First-principles data

compound  symmetry  system  theory  remark  formation energy E_f [eV]
ZrCu₆Ga₆  No. 12  neutral copper-on-gallium antisite (CuGa) (site 3 of 3), 26-atom cell, from the pure elements  SOGGA  doubtful: it includes the strain energy of another functional's geometry  0.61
ScHf₂Pt₉  No. 123  neutral missing hafnium atom (VHf), 24-atom cell, from the pure elements  HSE  doubtful: it includes the strain energy of another functional's geometry  6.31
Ta₂W₂SSe₇  No. 6  neutral copper at an interstitial site (Cuᵢ), 24-atom cell, from the pure elements  rVV10  -  0.07
Rb₂NiF₄  No. 139  neutral missing nickel atom (VNi), 28-atom cell, from the pure elements  r²SCAN  -  4.42
HfPt₂S₃Se₃  No. 156  neutral missing sulfur atom (VS) (site 1 of 3), 36-atom cell, from the pure elements  LDA  doubtful: it includes the strain energy of another functional's geometry  2.46
Ca₂Ir₄Ga₃Sn  No. 115  neutral gallium self-interstitial (Gaᵢ), 30-atom cell, from the pure elements  PET-MAD-S 1.6 (machine-learned potential)  -  0.57
MgZn₅Se₂Te₄  No. 156  neutral missing zinc atom (VZn) (site 2 of 5), 36-atom cell, from the pure elements  LDA  doubtful: it includes the strain energy of another functional's geometry  1.97
Mo2SSe2Te  P3m1  neutral Te vacancy, 24-atom cell, from the pure elements  HSE  doubtful: it includes the strain energy of another functional's geometry  2.07
CaAg₆Al₆  No. 12  neutral calcium-on-silver antisite (CaAg) (site 1 of 3), 26-atom cell, from the pure elements  r²SCAN  -  -1.05
Ni₂Cu₇  No. 189  neutral copper-on-nickel antisite (CuNi), 27-atom cell, Ni-rich  GGA-PBEsol  -  -0.22
double perovskite Ca₂FeOsO₆  -  neutral calcium-on-iron antisite (CaFe), 40-atom cell, from the pure elements  GGA-PBEsol  doubtful: the cells may be in different spin or electronic states, so their differences needn't come from the stated change  -2.11
YNb2Fe2  I4/mmm  neutral N interstitial, 25-atom cell, from the pure elements  r²SCAN  -  -1.60
Mg₂Cd₄SeTe₅  No. 25  neutral missing cadmium atom (VCd) (site 3 of 4), 24-atom cell, from the pure elements  HSE  doubtful: it includes the strain energy of another functional's geometry  3.88
Hf4Nb2TiC7  Imm2  neutral C vacancy (site 6 of 7), 28-atom cell, from the pure elements  SG4  doubtful: it includes the strain energy of another functional's geometry  0.63
Sc₆AlSn  No. 123  neutral aluminum-on-scandium antisite (AlSc) (next to 8 Sc and 4 Sn), 32-atom cell, from the pure elements  SevenNet-0 (machine-learned potential)  -  -0.32
Ti2TaFe  P4/mmm  neutral C interstitial, 32-atom cell, from the pure elements  GGA-PBEsol  -  -1.53
Pb₅S₂SeTe₂  No. 12  neutral selenium-on-lead antisite (SePb) (next to 2 S, 1 Se and 3 Te), 30-atom cell, from the pure elements  HSE  doubtful  1.95
CaC₄O₄  No. 141  neutral missing oxygen atom (VO), 36-atom cell, from the pure elements  vdW-DF  doubtful: it includes the strain energy of another functional's geometry  3.98
Zr₃AuC  No. 63  neutral gold-on-zirconium antisite (AuZr) (14-fold site), 30-atom cell, from the pure elements  SG4  doubtful: it includes the strain energy of another functional's geometry  2.29
Au₅Ag  No. 38  neutral boron at an interstitial site (Bᵢ), 36-atom cell, Ag-rich  PET-OMat-S (machine-learned potential)  -  1.30
ordered Sr₀.₂Ca₀.₈S  No. 12  neutral missing sulfur atom (VS) (next to 5 Ca and 1 Sr), 30-atom cell, from the pure elements  GGA-PBEsol  -  4.86
Mo3Ge4Si2  C2/m  neutral Ge vacancy (next to 3 Ge, 5 Mo and 2 Si), 27-atom cell, from the pure elements  PET-MAD-S 1.6 (machine-learned potential)  -  1.38
TbFe₄Al₈  No. 139  neutral aluminum-on-iron antisite (AlFe), 26-atom cell, from the pure elements  MACE-MPA-0 (machine-learned potential)  -  0.54
ScSeCl  -  neutral chlorine-on-selenium antisite (ClSe) in a sheet, 36-atom cell, from the pure elements  GGA-PBEsol  -  -0.29